Simulation summary

crystal; case; functional; remark; initial-state Ga 1s binding-energy shift (relative to its element's mean in the defect-free film) [eV]; initial-state Ga 1s binding-energy shift (relative to the same atom without the defect) [eV]
amorphous InGaZnO4 with a low mass density of 5.24 g cm⁻³; "Ga atom (bonded to 3 O and 1 H; to 4 O without the defect; 1.43 Å from the defect) at an O vacancy holding one H (charge -1; as H on metal; the missing O was bonded to 2 Ga and 1 Zn; nearest metals Ga at 1.4 Å, Ga at 1.4 Å, Zn at 1.9 Å, Ga at 3.8 Å and In at 3.8 Å)"; r²SCAN; "not checked against measurements; a learned potential made the glass; metals trap two of the electrons, and in HSE06 such forms are almost never as stable as charge +1; without the cell's charged background, about 0.2 eV higher per unit of positive charge; with the core hole its sign may differ"; 0.02; 0.16
Ga2O3 in the amorphous phase; "Ga atom (bonded to 4 O; 2.62 Å from the defect) at interstitial H (charge -1; as a hydroxyl; nearest metals Ga at 2.4 Å, Ga at 2.5 Å, Ga at 2.5 Å, Ga at 2.6 Å and Ga at 2.9 Å)"; r²SCAN; "not checked against measurements; a learned potential made the glass; metals trap two of the electrons, and in HSE06 such forms are almost never as stable as charge +1; without the cell's charged background, about 0.2 eV higher per unit of positive charge; with the core hole its sign may differ"; -0.08; -0.15
amorphous phase of In-Ga-Zn-O with 1:3:2 cation stoichiometry; "Ga atom (bonded to 4 O; 2.64 Å from the defect) at interstitial H (charge -1; as H on metal; nearest metals Zn at 1.8 Å, In at 1.8 Å, Ga at 2.6 Å, Zn at 2.9 Å and Zn at 3.0 Å)"; r²SCAN; "not checked against measurements; a learned potential made the glass; usually not the lowest form at this charge; without the cell's charged background, about 0.2 eV higher per unit of positive charge; with the core hole its sign may differ"; -0.50; 0.02
amorphous phase of In-Ga-Zn-O with 1:1:2 cation stoichiometry; "Ga atom (bonded to 4 O; 3.35 Å from the defect) at an O vacancy holding two H (charge 0; as two H on metals; the missing O was bonded to 2 In and 2 Zn; nearest metals Zn at 1.8 Å, In at 2.2 Å, In at 2.4 Å, Zn at 3.0 Å and Ga at 3.4 Å)"; r²SCAN; "not checked against measurements; a learned potential made the glass; with the core hole its sign may differ"; 0.15; 0.03
amorphous phase of In-Ga-Zn-O with 2:1:2 cation stoichiometry; "Ga atom (with a share of the trapped electrons; neighbours O at 1.88, 1.97, 2.16 and 2.35 Å; nearest metal Zn at 2.65 Å; 1.62 Å from the defect) at an O vacancy (charge 0; the missing O was bonded to 1 In, 1 Ga and 1 Zn; nearest metals Ga at 1.6 Å, Zn at 1.6 Å, In at 2.0 Å, In at 3.5 Å and Ga at 3.6 Å)"; r²SCAN; "not checked against measurements; a learned potential made the glass; with the core hole its sign may differ"; 0.35; 0.39